## ordered GaP0.5As0.5 (Pm, monoclinic)
DFT (PBEsol) results
remark: without LO-TO splitting
ω_max(Γ): 361 cm⁻¹

## Fe2NiB3 (Cmcm, orthorhombic)
DFT (r2SCAN) results
DOS within ~0.4 eV of EF: 0.465 states/eV per atom
spin polarization near EF: -23.12 %
maximum local spin moment: 1.401 μ_B